Calculated properties

gaseous Te(OH)(OMe), name: hydroxo(methoxo)tellurium / PBE0-D3(BJ)//ωB97X-D3(BJ) (remark: not checked against measurements) / ionisation energy (vertical): 8.34 eV / adiabatic ionisation energy: 8.05 eV / adiabatic electron affinity (EA_a): 1.15 eV / negative-ion vertical detachment energy: 2.60 eV
gaseous Ir(OH)2, name: dihydroxoiridium / PBE0-D3(BJ)//ωB97X-D3(BJ) (remark: not checked against measurements; a ground state's spin is unsure) / ionisation energy (vertical): 9.01 eV / adiabatic ionisation energy: 8.61 eV / EA_v: 1.52 eV / adiabatic electron affinity (EA_a): 1.84 eV